| Formula | Space group | Functional | Result | experiment |
|---|---|---|---|---|
| MoWZrO7 | P21 | r2SCAN+rVV10 | volume 11.8 Å³ per atom | - |
| MgBaS2 | I-42d | r2SCANh | net moment 0.00 μB per atom | - |
| RuTa2O7 | Pmmm | r2SCAN+rVV10 | net moment 0.00 μB per atom | - |
| wurtzite ZnTe | P63mc | r2SCAN+rVV10 | density 5.70 g/cm³; cohesive energy 2.62 eV/atom | ZnTe (F-43m): cohesive energy = 106.3 kcal/mol, or 2.305 eV per atom; ZnTe (zincblende, F-43m): density = 5.72 g/cm³ (300 K) |
| Cu3YO3 | P2/c | r2SCAN | energy of formation -1.67 eV per atom | - |
| CaZnSn2 | P4/mmm | r2SCAN | calculated band gap 0.00 eV | - |
| Cu4MnC2S2 | P-1 | r2SCAN+rVV10 | volume 14.4 Å³ per atom | - |
| TaHfN3 | Pba2 | r2SCAN | volume 12.1 Å³ per atom | - |